Compound & Space group & Method & Shear modulus [GPa] & Young's modulus [GPa] \\
\hline
orthorhombic Zr$_3$GeO & Cmcm, no. 63 & r²SCAN & 82 & 211 \\
Ti4O3N & Pm-3m & r²SCAN & 111 & 287 \\